With r2SCAN on HSE06 geometries, we obtain for a defect pair of Cl incorporated on the O sublattice and Ge incorporated on the Zr sublattice (Cl<sub>O</sub>–Ge<sub>Zr</sub>) in monoclinic zirconium dioxide [P2<sub>1</sub>/c] (charge 0, spin 1/2, on the O site with 3 Zr at a mean 2.09 Å, about C1 symmetry) (remark: this charge is never the stable one) a net unpaired spin on all chlorine atoms combined of 0.09 electrons, a net unpaired spin on all germanium atoms combined of 0.43 electrons, a net unpaired spin on all oxygen atoms combined of 0.39 electrons and a net unpaired spin on all zirconium atoms combined of 0.09 electrons.